First-principles data

Compound; Space group; System; Theory; Remark; Net magnetic moment [μB per atom]
Mo2Pt2Se7Te; P3m1; in the Zr2Pt2Se7Te lattice; DFT-LDA; -; 0.00
Ba2V3O9; P21; -; PBEsol+U; -; 0.07
MnCaSe2; R-3m; -; AM05; not the ground state; 1.25
Ca2MnNi2; C2/m; -; HSE; -; 0.00